DFT results

With DFT-HSE06, we obtain for a Ti6BaO13(0 0 1) slab (P-1, No. 2) (top layer 2 O, then Ti, from the bulk band edges) an E_vac − E_VBM of 8.22 eV.
Calculations on substitutional silicon on the gallium site in GaCuLa2Se5 (Cmc21, No. 36) with DD-RSH-CAM yield an ε(0/+) − Ev of 1.59 eV and an Ec − ε(0/+) of 0.01 eV.
Calculations on substitutional nickel on the aluminum site in ordered AlSb0.5As0.5 (I-42d, No. 122) with r²SCAN+rVV10 with HSE06 band edges yield an ε(0/+) − Ev of 0.05 eV, an Ec − ε(0/+) of 1.78 eV, an ε(-/0) − Ev of 0.64 eV, an Ec − ε(-/0) of 1.19 eV, an ε(2-/-) − Ev of 1.67 eV and an Ec − ε(2-/-) of 0.16 eV.
With r²SCAN with HSE06 band edges, we obtain for lithium at an interstitial site in 15R-SiC (defect formation energy minimized over growth conditions) a formation energy ΔEf with the Fermi level at the center of the bandgap of 1.29 eV.